First-principles data

At the DFT (LDA) level, Al5Cu3NiIr in Cm (remark: doubtful: it includes the strain energy of another functional's geometry) shows a formation energy of -0.45 eV/atom.